Simulation summary

Formula & Symmetry & Method & D(E_F) [per eV per atom] \\
\hline
V2FeRu & P4/mmm & r2SCAN & 1.01 \\
LaIn2SnTe4 & P2/m & r²SCAN+rVV10 & 0.51 \\